At the r2SCAN+rVV10 level, MnPd2PtO6 [Cmmm] (remark: doubtful: it includes the strain energy of another functional's geometry) shows an enthalpy of formation of -1.0 eV/atom. At the PET-OMAD-S (machine-learned potential) level, V3TaRu2 [P4/mmm] shows an enthalpy of formation of -0.2 eV/atom. At the r2SCAN level, InGa2P3 [Imm2] shows an enthalpy of formation of -0.5 eV/atom. At the vdW-DF3-opt1 level, InGa2AsSb2 [Cm] (remark: doubtful: it includes the strain energy of another functional's geometry) shows an enthalpy of formation of -0.1 eV/atom.